Computed values

[DD-r2SCAN] germanium, S-vacancy complex (VGe–SGe), net spin moment: 1 μB for charge -1, 0 μB for charge -2 (remark: less sure for a partly filled level; depends on the cell's size; such values missed their lab check): Franck–Condon energy E_FC in final charge state -1, from the ground-state geometry of initial charge state -2 = 0.05 eV, Huang–Rhys factor in charge state -1, starting from the geometry of charge state -2 = 3.8, effective mode energy in charge state -1, one-dimensional -1/-2 configuration coordinate = 13 meV, Franck–Condon energy E_FC in final charge state -2, from the ground-state geometry of initial charge state -1 = 0.06 eV, Huang–Rhys factor in charge state -2, starting from the geometry of charge state -1 = 4.1, effective mode energy in charge state -2, one-dimensional -1/-2 configuration coordinate = 14 meV